DFT results

Task: estimate the r2SCAN+rVV10//rev-vdW-DF2 result for the reaction RuCp2* → Ru(Cp)* + (Cp)* on Ru(10-15) precovered with 8.9 CO per nm² (1.69 nm² cell) (remark: the same calculation in rev-vdW-DF2 missed its lab check on clean surfaces' barriers; the saddle has no imaginary mode on a rigid slab; any barrier to entering the layer is left out).
Answer: saddle-point energy with respect to the gaseous reactant -1.31 eV

Task: estimate the rev-vdW-DF2 result for HI* → H* + I* on CO-precovered Rh(111) (9.9 CO/nm²) (1.01 nm² cell) (remark: this method missed its lab check on clean surfaces' barriers; any barrier to entering the layer is left out).
Answer: saddle-point energy with respect to the gaseous reactant 0.03 eV

Q: What does RPBE//rev-vdW-DF2 give for CH₃CH₂I(a) → CH₃CHI(a) + H(a) on Ir(111) precovered with 1.9 hexafluoroacetylacetonato ligands/nm² (1.61 nm² cell, hfac: hexafluoroacetylacetonate) (remark: any barrier to entering the layer is left out)?
A: The saddle-point energy with respect to the gaseous reactant is 1.55 eV.

Task: estimate the r2SCAN+rVV10//rev-vdW-DF2 result for the formation of HCO* and OH* from HCOOH* on molybdenum (110) precovered with CO at an areal density of 7.1 × 10¹⁴ cm⁻² (1.12 nm² cell) (remark: the same calculation in rev-vdW-DF2 missed its lab check on clean surfaces' barriers; any barrier to entering the layer is left out).
Answer: saddle-point energy with respect to the gaseous reactant -1.15 eV

Q: What does optB88-vdW//rev-vdW-DF2 give for O transfer to the surface (WOCl₄* → WCl₄* + O*) on the Si-terminated (112) slab of tetragonal WSi₂ with a preadsorbed Cl layer of 6.4 atoms nm⁻² (1.24 nm² cell) (remark: the same calculation in rev-vdW-DF2 missed its lab check on clean surfaces' barriers; the layer has a lower arrangement that the search missed; the saddle has no imaginary mode on a rigid slab; the surface itself rearranges; the layer rearranges into a higher form than its reference, and a lower one may exist; may include a further rebuilding of the surface; DFT didn't follow the whole path; the saddle is mainly another motion than the bond's breaking)?
A: The saddle-point energy with respect to the gaseous reactant is 0.86 eV.